Simulation summary

1. NiSe2 [Pbca, no. 61]: PET-OMat-S (machine-learned potential) (remark: doubtful: it includes the strain energy of another functional's geometry) energy difference ΔE vs. the pyrite-type (Pa-3) polymorph 0.230 meV/atom
2. CdIn2O4 [R3m]: HSE06 hybrid DFT calculated band gap 1.92 eV
3. Hg6TeSe5 [P1, no. 1]: r2SCAN meta-GGA ΔHf -0.24 eV/atom
4. CaIn2GeCl6 [R3, no. 146]: r2SCAN meta-GGA mean atomic volume 29.2 Å³/atom
5. AgCu2In5 [Cm, no. 8], -1.6% biaxial strain in the (001) plane: r2SCAN meta-GGA strain energy per atom 2.408 meV/atom, mean biaxial stress (tension positive) -0.834 GPa
6. C6H14N4O4S2 [P-1, no. 2]: DFT-LDA calculated band gap 2.28 eV
7. Sc3Ag2Hg [P4/mmm, no. 123]: HSE12s calculated band gap 0.00 eV
8. Zn2Ni12CuAg [Cmmm, no. 65], -2.25% biaxial strain in the (001) plane: PBEsol+DMFT max. long-lived d moment (PM state) 0.260 μB, largest instantaneous d-electron local moment 1.016 μB, quasiparticle mass renormalisation 2.076
9. Li2SOH2 [P1, no. 1], P1 order with 58% unlike pairs: r2SCAN meta-GGA average electron effective mass 0.58 m₀
10. GeAsS3 [C2/m, no. 12]: rev-vdW-DF2 (remark: doubtful) k at 589 nm 0.889
11. YGaO3 [P4mm], on the lattice of BiGaO3: r2SCAN+D3(BJ) (remark: doubtful) harmonic average of the effective mass of holes over crystal directions 1.003 m₀
12. WCo2Cu [I4/mmm, no. 139]: TM mean atomic volume 11.6 Å³/atom
13. CsLuCdSe3 [Cmcm, no. 63], on the lattice of CsLuCdTe3: r2SCAN meta-GGA mean nearest-neighbour (NN) spacing 2.912 angstrom, average first-shell bond length around the Se site 2.859 angstrom
14. Ru3Pd3Al5Ge [Cmm2, no. 35]: PET-OMAD-S (machine-learned potential) bulk modulus B 180 GPa
15. Mg2ZnBN3 [P63/mmc], -0.75% biaxial strain in the (0001) plane: r2SCAN meta-GGA mean atomic volume 11.9 Å³/atom
16. Ca2NCl [R-3m, no. 166]: r2SCAN meta-GGA (remark: without LO-TO splitting) highest optical phonon frequency at Γ 439 cm^-1
17. L10 NbIr, -2.4% biaxial strain in the (100) plane: DFT (PBEsol) electronic DOS in a window of about ±0.2 eV centered on the Fermi energy 0.770 states/eV per atom, avg. Fermi velocity vF 6.420 10⁵ m/s, mean biaxial stress (tension positive) -13.93 GPa
18. Zr3Nb3Ir2 [Pmm2]: CHGNet 0.3.0 (machine-learned potential) mean atomic volume 18.6 Å³/atom
19. CrBrI2 [Cmcm]: rVV10 (remark: not the ground state) magnetic moment 0.75 μB/atom
20. vacancy-ordered double perovskite Rb2SeBr6 [Fm-3m, no. 225]: SevenNet-l3i5 (machine-learned potential) mean atomic volume 35.6 Å³/atom
21. Y2WMoSi2C [Cm, no. 8], +2% uniaxial strain along [001]: DFT-LDA electronic DOS in a window of about ±0.2 eV centered on the Fermi energy 0.276 states/eV per atom
22. ScN [P42/mnm]: mTASK average electron effective mass 0.58 m₀
23. Hf4Ru5Ga [P4/mmm]: MACE-MPA-0 (machine-learned potential) bulk modulus B 201 GPa
24. ordered Ta0.75Nb0.25Co2Ga [Pm-3m, no. 221], spins ferromagnetic: r2SCAN meta-GGA magnetic moment 0.50 μB/atom
25. chalcopyrite CdSiAs2 [I-42d, no. 122], +1% uniaxial strain along [001]: HSE06 hybrid DFT average electron effective mass 0.08 m₀
26. PbSn2Se2Te [Cmc2_1, no. 36]: DFT (PBEsol) ΔHf -0.38 eV/atom
27. NiS2 [P-3m1, no. 164]: HSE06+D3(BJ) electronic DOS in a window of about ±0.2 eV centered on the Fermi energy 0.282 states/eV per atom, avg. Fermi velocity vF 4.852 10⁵ m/s
28. Y2SiSe [R-3m, no. 166]: MACE-MPA-0 (machine-learned potential) (remark: without LO-TO splitting) highest optical phonon frequency at Γ 288 cm^-1
29. ZrSn2S2Se4 [Cm, no. 8], at 4 GPa: rev-vdW-DF2 mean atomic volume 22.8 Å³/atom
30. GaAl3SbAs3 [P3m1]: r2SCAN+D3(BJ) calculated smallest valence-to-conduction band gap at the same k-point 0.373 eV
31. CdLaAu2Zn2 [C2/m], on the lattice of MgLaAu2Zn2: HISS electronic DOS in a window of about ±0.2 eV centered on the Fermi energy 0.419 states/eV per atom
32. RbICl6 [R-3m, no. 166]: PET-MAD-S 1.6 (machine-learned potential) ΔHf -0.79 eV/atom